Computed values

compound	space group	case	method	surface energy [J/m²]
IrSiSr (100) surface	P4/nmm	12.2 Å film	PBEsol	1.24